[B3LYP-D4/C-PCM with 12 explicit outer waters] [Ru(HSO4)(H2O)5]⁺ cation in water, octahedral, singlet, ligand bound by 1 sulfuryl O, protonated at sulfuryl O; ligand, in any protonation state: sulfate: mean bond length from Ru to the ligand's sulfuryl O = 2.137 Å, mean bond length from Ru to water = 2.145 Å, number of hydrogen bonds donated to the outer waters = 10, number of hydrogen bonds accepted from the outer waters = 4